orthorhombic VZn2O4 (Imma, orthorhombic); r²SCAN; energy of formation -2.04 eV per atom